DFT results

[r2SCAN] MgCd2S3 (space group Cmc21), (010) surface: surface energy = 0.49 J/m²
[r2SCAN+rVV10] NaBrF4 (space group I4/mcm), (112) surface: surface energy = 0.30 J/m²
[r2SCAN] CuNi4Se8 (space group F-43m), (111) surface: surface energy = 0.51 J/m²
[r2SCAN] K2BeSe2 (space group Ibam), (110) surface: surface energy = 0.26 J/m²